Simulation summary

| Formula | Symmetry | Theory | Theoretical E$_{CBM}$ − E$_{VBM}$ in the gapped spin channel [eV] |
|---|---|---|---|
| Ni2GaO4 | Fd-3m | DFT-r2SCAN | 2.37 |